Simulation summary

Zr$_5$Sb$_3$Se (space group P6$_3$/mcm) | DFT (r2SCAN) | shear modulus 50.7 GPa | Young's modulus 133 GPa | Poisson ratio 0.31 | density 7.71 g/cm³ | hydrostatic bulk modulus 117 GPa | universal anisotropy index 0.11
Fe$_3$V(PO$_4$)$_4$ (space group Pm) | r2SCAN+U | shear modulus 53.0 GPa | Young's modulus 124 GPa | Poisson ratio 0.17 | density 3.59 g/cm³ | hydrostatic bulk modulus 60.9 GPa | universal anisotropy index 0.30